First-principles data

Crystal; Space group; System; Theory; Result
Mn(SO₂)₂(AsF₆)₂; Fdd2, No. 43; -; r²SCAN+U; "ratio of bulk modulus to shear modulus 1.90; longitudinal sound velocity vL 2.57 km s⁻¹; speed of sound (transverse waves) 1.43 km s⁻¹; mean sound velocity vm 1.59 km s⁻¹; T_Debye 193 K; lower limit of lattice thermal conductivity 0.50 W/m-K"
Cu₆AgSn; P6̄m2, No. 187; 119Sn Mössbauer effect; r2SCAN; "isomeric shift of Sn referred to CaSnO₃ or SnO₂ 1.53 mm/s; QS(Sn) -0.03 mm/s"
Ba₂InAsTe₅; Cmc2₁, No. 36; -; HSE06; "theoretical smallest valence-to-conduction band separation at the same k-point 1.58 eV; theoretical energy gap including spin-orbit interaction 1.18 eV; theoretical min. direct gap (incl. SOC) 1.28 eV"
C8H13CuN5O7; P-1; -; r²SCAN+rVV10; μ_Cu 0.70 μB
NaTlCe₂Te₄; P2/m, No. 10; -; r²SCAN+rVV10; electron effective mass 21.00 m0
Cs₂ZnPb; Cmcm, No. 63; -; r2SCAN; "Bader volume averaged over Cs sites 45.3 Å^3; Bader volume averaged over Zn sites 33.6 Å^3; Bader volume averaged over Pb sites 57.0 Å^3"
C₄H₁₄Cl₂N₂OV; C2/c, No. 15; -; r²SCAN+rVV10; "N 2p PDOS per atom integrated over occupied states 3.6; normalized first moment of the occupied N 2p projected density of states about the VBM -5.86 eV; H 1s PDOS per atom integrated over occupied states 0.6; normalized first moment of the occupied H 1s projected density of states about the VBM -6.05 eV; V 3d PDOS per atom integrated over occupied states 3.2; normalized first moment of the occupied V 3d projected density of states about the VBM -3.00 eV"
LaTiAsO; P4/nmm, No. 129; -; r2SCAN; "imaginary part of the interband dielectric function at 0.5 eV 13; imaginary part of the interband dielectric function at 0.75 eV 4.9; imaginary part of the interband dielectric function at 1 eV 0.88; imaginary part of the interband dielectric function at 1.25 eV 2.5; imaginary part of the interband dielectric function at 1.5 eV 3.3; imaginary part of the interband dielectric function at 2 eV 2.7"